DFT results

crystal	symmetry	method	frequency of the most intense IR-active phonon [cm⁻¹]	absolute infrared intensity of the most intense band [km/mol]	total integrated IR intensity [km/mol]	highest infrared-active longitudinal optical mode frequency [cm⁻¹]
Sb$_2$OSe$_2$	C2/m	r²SCAN+rVV10 and r²SCAN	561	1382	4357	620
C22H22MnN8O6S2	P-1	r²SCAN+rVV10 and HSE06	3327	4374	16934	3351
Ba$_2$InRuO$_6$	Fm$\bar{3}$m	r²SCAN and HSE06	558	6510	11970	721
ZrTa(PO4)3	R3c	r²SCAN	927	5832	24179	1270
TlCuZrS$_3$	Cmcm	r²SCAN	146	1485	3890	331
Li$_2$Si$_3$O$_7$	Pbcm	r²SCAN	1027	1124	8323	1265
pyrochlore Tm$_2$Mn$_2$O$_7$	-	r²SCAN+U and HSE06	451	6800	12152	721
AgMgCo$_2$F$_8$	Amm2	r²SCAN+U and HSE06	453	684	3193	567
Mg2BN2Br	C2/c	r²SCAN	1750	2013	4300	1832
Sr$_3$Al$_3$TaSi$_2$O$_{14}$	P321	r²SCAN	732	2506	17145	1050
KNaMnO$_2$	Cccm	r²SCAN+U and HSE06	507	413	1884	607
Sr$_6$YRh(BO$_3$)$_6$	R$\bar{3}$	r²SCAN	1188	8589	24479	1349
CuScW2O8	P-1	r²SCAN	779	2362	13452	911
NaAgZr2F11	P-1	r²SCAN and HSE06	472	1193	5402	667
KCaBr$_3$	Pnma	r²SCAN+rVV10 and r²SCAN	193	171	688	248
Cu$_2$ScO$_4$	I4$_1$/a	r²SCAN and PBEsol+U	506	1009	4105	644
Cu$_6$SnWSe$_8$	F$\bar{4}$3m	r²SCAN	223	405	916	288
CuSc$_2$B$_4$O$_{10}$	P2$_1$/c	r²SCAN and HSE06	1114	3864	17074	1306
Hg$_3$ZnS$_4$	P$\bar{4}$3m	r²SCAN+rVV10 and r²SCAN	200	2478	3016	294
MgNb$_2$S$_4$	Pnnm	r²SCAN	273	329	1152	437
Sr$_6$Bi$_2$O$_{11}$	P1	r²SCAN	281	1595	11129	641
SrCuIrO$_6$	C2	r²SCAN and HSE06	602	1282	5670	818
NaErP2S6	P-1	r²SCAN	604	966	2814	639
Bi$_2$ZnO$_4$	C2/m	r²SCAN	133	1616	5745	588
Sr2CaSb2	P-3m1	r²SCAN+rVV10 and r²SCAN	124	700	1156	177
BaCaTi2O6	Amm2	r²SCAN	238	3871	14671	823
layered perovskite RbLaTa$_2$O$_7$	-	r²SCAN	204	4111	11890	923
BaCe$_2$ZnS$_5$	I4/mcm	r²SCAN and HSE06	133	1694	4555	392
La$_2$FeGaO$_6$	P2$_1$/c	r²SCAN+U and HSE06	261	1441	9965	655
Sr$_2$TmTaO$_6$	P2$_1$/c	r²SCAN	257	1298	10730	707
Gd$_2$NBr$_3$	P$\bar{1}$	r²SCAN+rVV10 and HSE06	406	1165	3193	601
CsAs$_3$O$_8$	C2/c	r²SCAN	499	903	7379	895